tetragonal Ba2Ni4Ga3Sn in P-4m2 by DFT (r2SCAN) → computed band gap including spin-orbit coupling 0.00 eV
PaPS in I4/mmm by DFT (r2SCAN) → computed band gap including spin-orbit coupling 0.00 eV
LaPt4Sn in F-43m by DFT (r2SCAN) → computed band gap including spin-orbit coupling 0.00 eV
rhombohedral Pa2Se2S in R-3m by r2SCAN+rVV10 → computed band gap including spin-orbit coupling 0.00 eV